DFT results

| Compound | Case | Functional | Remark | ⁸⁹Y principal hyperfine coupling constant (smallest in magnitude) [MHz] | ⁸⁹Y HFC principal value (middle in magnitude) [MHz] | ⁸⁹Y HFC principal value (largest in magnitude) [MHz] |
|---|---|---|---|---|---|---|
| bixbyite Y2O3 | Ni_Y, charge -2, spin 1/2, on the Y site with 6 O at a mean 2.28 Å, about C1 symmetry, nucleus: Y with 6 O at 2.22 to 2.33 Å, 3.24 Å from the atom with the most spin | HSE06 | hardly checked against measurements for such a metal; the isotropic part lacks core polarization | 3.12 | 3.19 | 3.68 |